Formula & Space group & Case & Functional & Remark & Result \\
\hline
SrZn3Sb3 & R-3 & neutral Zn-on-Sb antisite, 28-atom cell, from the pure elements & PET-OMat-S (machine-learned potential) & - & defect formation energy 0.90 eV \\
Ga$_{2}$TeSe & - & neutral Ga-on-Te antisite in a sheet, 32-atom cell & r2SCAN & doubtful & ionization energy 5.01 eV \\
Hf$_{5}$CN$_{4}$ & I4/mmm & neutral Hf vacancy defect (next to 1 C and 5 N), 50-atom cell, from the pure elements & r2SCAN & doubtful & defect formation energy 2.45 eV \\
AuGa2 & - & (111) film, about 10 Å thick, with Sb for the outermost Ga & rSCAN & - & density of states within about 0.2 eV of the Fermi level 0.317 states/eV per atom \\
magnesium mercury selenide Mg$_{3}$Hg$_{2}$Se$_{5}$ & I$\bar{4}$m2 & Sb-for-Se substitution (next to 4 Hg), 1 in 25 & r2SCAN & - & substitution energy 1.57 eV \\
vanadium ruthenium oxide VRuO$_{3}$ & P$\bar{1}$ & - & PBEsol & - & lowest optical phonon at the zone centre (negative if imaginary) 197.6 cm⁻¹ \\
zinc telluride ZnTe & P6$_{4}$22 & Mg-for-Zn substitution, 1 in 12 & LDA & doubtful: it includes the strain energy of another functional's geometry & substitution energy -0.82 eV \\
tantalum niobium molybdenum boride Ta$_{2}$NbMoB$_{4}$ & Amm2 & neutral B vacancy defect (site 1 of 3), 24-atom cell & BEEF-vdW & - & reflectance at 589 nm 56.27 %; refractive index at 589 nm 3.439; extinction coefficient at 589 nm 3.429; refractive index at 193 nm 1.886; extinction coefficient at 193 nm 2.382 \\
Fr3K2AgSbP & R3m & - & PET-MAD-S 1.6 (machine-learned potential) & - & volume 39.4 Å³/atom \\
Pd$_{2}$Ni$_{3}$GeSi$_{3}$ & Amm2 & - & vdW-DF2 & - & density of states within about 0.4 eV of the Fermi level 0.405 states/eV per atom \\
intermetallic Zr$_{3}$MoRh$_{2}$ & P$\bar{3}$m1 & Pd-for-Rh substitution (site 1 of 3), 1 in 12 & TM & doubtful: it includes the strain energy of another functional's geometry & substitution energy 0.54 eV \\
intermetallic TaIr & Pmma & Mo-for-Ta substitution (site 2 of 2), 1 in 12 & r2SCAN & - & lattice constant a 13.75 Å; lattice constant b 2.849 Å; lattice constant c 4.828 Å; mean distance from the doped site to its 12 nearest neighbours 2.800 Å; change in volume per atom -0.620 % \\
Sc$_{6}$Sb$_{5}$Te & C2/m & (010) surface, 18.5 Å film & PET-MAD-S 1.6 (machine-learned potential) & - & surface energy 1.18 J/m2 \\
Ba$_{2}$InO$_{3}$F & P4/nmm & (100) surface, 8.3 Å film & r2SCAN & - & mean distance to the nearest neighbour 2.298 Å; distance between the film's outermost nuclei 6.603 Å; shortest distance between two atoms 2.060 Å \\
Ba$_{2}$LaO$_{6}$Ru & No. 2 & Mg atom occupying a La lattice site, 1 out of 4 & N12 & not the ground state & net spin moment of the cell 11 μB \\
fluorite-type CoSi$_{2}$ & - & - & vdW-DF3-opt1 & - & density of states within about 0.4 eV of the Fermi level 0.354 states/eV per atom \\